First-principles data

Compound & Symmetry & Case & Method & Remark & Result \\
\hline
cobalt disilicide & Fm-3m & free-standing 1.84 nm thick (111) film, slab of 18 atomic layers cleaved to leave Si 0.77 Å above the underlying Co plane on each face & PBEsol on rescaled r2SCAN geometries & not checked against measurements & formation energy per atom relative to the parent bulk crystal at 0 K 0.148 eV atom⁻¹; excess energy normalized by the nominal surface area at 0 K 1.75 J m⁻² \\
H-passivated Si(001)-(2×1) & - & reaction SiHSiH3(g) + H* → SiH2(SiH3)* (insertion in a surface bond) at a surface Si atom, A = 2.36 nm² per surface cell & r2SCAN+rVV10 & - & interatomic distance of the newly created Si-Si bond in the reaction product 2.34 Å; Si-H bond length of the newly formed bond in the product 1.49 Å \\
CHNH* → CH* + NH* on Ru(10-15) & - & - & optB88-vdW//rev-vdW-DF2 & the same calculation in rev-vdW-DF2 missed its lab check & activation energy (Ea) relative to the adsorbed reactant state 0.83 eV \\
wurtzite zinc monoxide & P63mc & (Ag_Zn–S_O) defect complex, charge +3, atom: O with 1 S at 1.62 Å and 1 Zn at 2.14 Å, 1.6 Å from the defect & r2SCAN ΔSCF & such values missed their lab check & initial-state O 1s binding-energy shift with respect to the pristine crystal 3.07 eV \\
Al_Ga point defect close to the interface of amorphous Al2O3 on amorphous InGa3Zn2O8 & - & at a depth of 0.3 Å in amorphous InGa3Zn2O8 from interface 1 & HISS & one site in one model; shallow levels aren't counted & equilibrium charge state over the entire bandgap of amorphous InGa3Zn2O8 0.00 e \\
titanium monoaluminide & P4/mmm & P_i, P2 partial pressure of 1 bar, provided no compound precipitates & RPBE on rescaled r2SCAN geometries & not checked against measurements; run without spin, though r2SCAN would give the crystal moments & log10 of the equilibrium concentration of dissolved P in atoms per host atom at 100 °C -8.2; log10 of the equilibrium concentration of dissolved P in atoms per host atom at 400 °C -6.9; log10 of the equilibrium concentration of dissolved P in atoms per host atom at 800 °C -6.3 \\
amorphous phase of In-Ga-Zn-O with 5:1:6 cation stoichiometry & - & In atom (bonded to 5 O; 3.99 Å from the defect) at interstitial H (charge +1; as a hydroxyl; nearest metals Zn at 2.5 Å, In at 2.5 Å, Ga at 2.6 Å, Zn at 2.7 Å and Zn at 3.0 Å) & LAK on r2SCAN geometries & such values missed their lab check, which had only other elements; a learned potential made the glass; includes a lasting rearrangement of the glass & ¹¹⁵In NQCC (C_Q) -221 MHz \\
TaBr5(ads) → TaBr4(ads) + Br(ads) on Al-terminated Al3Ta(110) & - & - & harmonic transition-state theory on rev-vdW-DF2 & this method missed its lab check on barriers; the program warned about an electronic state & log10(kf/s⁻¹) at 200 °C 11.0; log10(kf/s⁻¹) at 300 °C 11.2; log10(kf/s⁻¹) at 400 °C 11.4; log10 of the reverse rate constant in s⁻¹ at 300 °C, per site at unit coverages 0.4; log10 of the fraction of gas-phase collisions with the surface that lead to reaction at 300 °C 0.0 \\
2H-aluminium nitride & - & - & rev-vdW-DF2 & - & top of the phonon spectrum, neglecting LO/TO splitting 821 cm⁻¹; zero-point vibrational energy 0.095 eV atom⁻¹; S_vib at 298 K per mole of formula units 21.0 J/(mol K) \\
SiBrI2(ads) → SiI2(ads) + Br(ads) on TiSi(210) (Si termination, b < c < a setting) & - & - & rev-vdW-DF2 & this method missed its lab check; no saddle was found on the path & proposed-path barrier height above the adsorbed initial state 0.04 eV \\
O_B next to an adsorbed H atom in freestanding single-layer h-BN & - & - & rev-vdW-DF2 & the same atoms are lower as another defect; depends on the cell's size; not checked against measurements & formation energy when neutral (from O2 gas, H2 gas and α-B) 5.03 eV \\
amorphous SiO2 with 4.1×10¹⁴ OH/cm² & - & reaction [C4H10O2Si]H* + MoO2Cl2 → [C4H10O2Si]MoO2Cl* + HCl at a full inhibitor layer of butyltrihydroxysilane (bound by Si(nBu)(OH)3 + H* → SiC4H11O2* + H2O; 2.8 per nm²), less one molecule per cell,, 1.45 nm² supercell, gas pressure 10 Pa & transition-state theory on optB88-vdW//r2SCAN+rVV10 & not checked against measurements; an unconfirmed saddle; one patch of a glass that a learned potential made; the separated products may be too high; the slab has a lower form; with estimated vibrations & log10 of the net turnover frequency in s⁻¹ at 250 °C, neglecting competing reactions 2.5; log10 of the net turnover frequency in s⁻¹ at 400 °C, neglecting competing reactions 1.7; log10 of the net turnover frequency in s⁻¹ at 550 °C, neglecting competing reactions 1.2 \\
trinickel boride & Pnma & after r2SCAN structural relaxation, unit cell with c < a < b & HSE06 + Boltzmann transport with a constant mean free path & not checked against measurements & [ρ(B) − ρ(0)]/ρ(0) (orbital, B ⊥ J, mean of three axes, Bλ = 100 T nm) 2.2 %; [ρ(B) − ρ(0)]/ρ(0) (orbital, B ⊥ J, mean of three axes, Bλ = 1000 T nm) 43 %; orbital Δρ∥/ρ0 averaged over three axes at Bℓ = 100 T·nm 1.2 %; orbital Δρ∥/ρ0 averaged over three axes at Bℓ = 1000 T·nm 21 % \\
an isolated pair of neutral Be and Cs atoms & - & lowest electronic state found, relative to the separate atoms & scalar-relativistic CCSD(T) & not checked against measurements & interaction potential at an internuclear distance of 0.4 Å 908.3 eV; interaction potential at an internuclear distance of 0.45 Å 682.3 eV; interaction potential at an internuclear distance of 0.5 Å 521.0 eV; interaction potential at an internuclear distance of 0.6 Å 312.4 eV; interaction potential at an internuclear distance of 0.7 Å 195.0 eV; interaction potential at an internuclear distance of 0.8 Å 128.1 eV \\
surface reaction CH3CH(CH3)NCH_ads → CH3C(CH3)NCH_ads + H_ads on NiSi(111), Ni/Si termination & - & - & RPBE//rev-vdW-DF2 & not checked against measurements & ΔE of reaction with adsorbates at infinite separation -0.15 eV \\
the gas-phase dissociative ionization e⁻ + BCl3(thf) → BCl2(thf)⁺ + Cl + 2 e⁻ & - & thf: tetrahydrofuran & ωB97M-V//ωB97X-D3(BJ) & not checked against measurements & reaction threshold energy from thermochemistry at 0 K 9.84 eV \\